Simulation summary

r2SCAN meta-GGA predicts that $\mathrm{Ga_{As}}$ in cubic Ni$_{2}$As in No. 225 (6.25% Ga) has a density of states N(E) averaged over approximately E$_{F}$ ± 0.4 eV of 0.786 states/eV per atom.
AM05 predicts that $\mathrm{Ag_{Au}}$ (site 2 of 3) in tetragonal Sr$_{2}$Au$_{4}$ZnAl$_{3}$ in No. 115 (5% Ag) has a density of states N(E) averaged over approximately E$_{F}$ ± 0.4 eV of 0.481 states/eV per atom.
r2SCAN+rVV10 predicts that $\mathrm{V_{Pt}}^{0}$ (site 1 of 2) in orthorhombic Fe$_{4}$Pt$_{3}$Ni$_{9}$ in No. 65 (32-atom cell) has a density of states N(E) averaged over approximately E$_{F}$ ± 0.4 eV of 0.575 states/eV per atom, a spin polarization ratio near the Fermi energy of -53.99 %, a net μ$_{spin}$ per cell of 41.45 μ_B and a largest atomic spin magnetic moment of 3.364 μ_B.
DFT (PBEsol) predicts that orthorhombic Rh$_{8}$ScSn$_{15}$ in No. 44 has a density of states N(E) averaged over approximately E$_{F}$ ± 0.4 eV of 0.394 states/eV per atom.
TM predicts that Ru substituting for Al in Al in I4/mmm (3.12% Ru) has a density of states N(E) averaged over approximately E$_{F}$ ± 0.4 eV of 0.382 states/eV per atom.
r2SCAN+rVV10 predicts that $\mathrm{V_{Co}}^{0}$ in tetragonal TaCo$_{2}$Ni in No. 123 (32-atom cell) has a density of states N(E) averaged over approximately E$_{F}$ ± 0.4 eV of 0.408 states/eV per atom, a spin polarization ratio near the Fermi energy of -57.98 %, a net μ$_{spin}$ per cell of 5.866 μ_B and a largest atomic spin magnetic moment of 0.774 μ_B.
DFT (PBEsol) predicts that $\mathrm{V_{C}}^{0}$ (next to 1 Hf and 5 Ta) in tetragonal HfTa$_{3}$C$_{4}$ in No. 139 (32-atom cell) has a density of states N(E) averaged over approximately E$_{F}$ ± 0.4 eV of 0.310 states/eV per atom.
DFT (PBEsol) gives Ca2HfTaN4 in P2/m a density of states N(E) averaged over approximately E$_{F}$ ± 0.4 eV of 0.197 states/eV per atom.
MS-PBEl gives $\mathrm{Au_{Pd}}$ in CdI2-type PdTe$_{2}$ (1 in 9) a density of states N(E) averaged over approximately E$_{F}$ ± 0.4 eV of 0.475 states/eV per atom.
r2SCAN meta-GGA gives vanadium incorporated on the titanium sublattice in tetragonal Zr$_{2}$TiC$_{3}$ in No. 139 (1 in 5) a density of states N(E) averaged over approximately E$_{F}$ ± 0.4 eV of 0.182 states/eV per atom.
r2SCAN meta-GGA gives $\mathrm{Pd_{Al}}^{0}$ in tetragonal Pd$_{4}$In$_{3}$Al in No. 123 (32-atom cell) a density of states N(E) averaged over approximately E$_{F}$ ± 0.4 eV of 0.340 states/eV per atom.
WC predicts that Ti5Pt in P2/m has a density of states N(E) averaged over approximately E$_{F}$ ± 0.4 eV of 1.339 states/eV per atom.
DFT (PBEsol) gives $\mathrm{Zn_{Ga}}$ in rhombohedral YPt$_{4}$GaAl$_{2}$ in No. 166 (1 in 4) a density of states N(E) averaged over approximately E$_{F}$ ± 0.4 eV of 0.278 states/eV per atom.
BEEF-vdW gives triclinic V$_{3}$S$_{5}$ in No. 1 a density of states N(E) averaged over approximately E$_{F}$ ± 0.4 eV of 0.561 states/eV per atom, a spin polarization ratio near the Fermi energy of 26.07 % and a largest atomic spin magnetic moment of 1.854 μ_B.
WC predicts that tetragonal TiTa$_{2}$Ru$_{5}$Al$_{2}$ in No. 123 has a density of states N(E) averaged over approximately E$_{F}$ ± 0.4 eV of 0.429 states/eV per atom.
optB86b-vdW predicts that cubic Ni$_{3}$S$_{4}$ in No. 227 has a density of states N(E) averaged over approximately E$_{F}$ ± 0.4 eV of 0.631 states/eV per atom.
GFN1-xTB (tight binding) predicts that AgAuCu4I4Br4 in Imm2 has a density of states N(E) averaged over approximately E$_{F}$ ± 0.4 eV of 2.020 states/eV per atom, a polycrystalline shear modulus in the Voigt-Reuss-Hill approximation of 7.84 GPa, a VRH-averaged elastic modulus E of 21.13 GPa, a highest Γ-point phonon frequency of the simulation cell of 192.5 1/cm, a formation energy referenced to the Cmm2 phases of AgCu$_{2}$I$_{2}$Br$_{2}$ and AuCu$_{2}$I$_{2}$Br$_{2}$ of -1.320 meV per atom and a Voigt-Reuss-Hill Poisson ratio ν$_{VRH}$ of 0.348.
AM05 gives hexagonal Zr$_{5}$Si$_{3}$N in No. 193 a density of states N(E) averaged over approximately E$_{F}$ ± 0.4 eV of 0.451 states/eV per atom.
DFT-LDA gives $\mathrm{Ge_{i}}^{0}$ in tetragonal BaMg$_{4}$Ge$_{2}$Si in No. 123 (32-atom cell) a density of states N(E) averaged over approximately E$_{F}$ ± 0.4 eV of 0.248 states/eV per atom.
DFT (PBEsol) predicts that a neutral H interstitial in NbWIr6 in P-6m2 (24-atom cell) has a density of states N(E) averaged over approximately E$_{F}$ ± 0.4 eV of 0.461 states/eV per atom.
DFT (PBEsol) predicts that Se substituting for P in SrPd3P in Pm (1 in 6) has a density of states N(E) averaged over approximately E$_{F}$ ± 0.4 eV of 0.351 states/eV per atom.
r2SCAN+SOC gives monoclinic YPtSi$_{2}$ in No. 11 a density of states N(E) averaged over approximately E$_{F}$ ± 0.4 eV of 0.307 states/eV per atom.
HISS predicts that $\mathrm{Sb_{Ir}}$ (site 1 of 2) in orthorhombic Ir$_{2}$Si in No. 62 (1 in 16) has a density of states N(E) averaged over approximately E$_{F}$ ± 0.4 eV of 0.293 states/eV per atom.
HSE06 hybrid DFT gives $\mathrm{Pd_{Ir}}$ in hexagonal PuIr$_{3}$B$_{2}$ in No. 191 (1 in 18) (remark: doubtful: the cells may be in different spin or electronic states, so their differences needn't come from the stated change) a density of states N(E) averaged over approximately E$_{F}$ ± 0.4 eV of 0.217 states/eV per atom, a spin polarization ratio near the Fermi energy of 13.69 %, a net μ$_{spin}$ per cell of 30.95 μ_B and a largest atomic spin magnetic moment of 4.853 μ_B.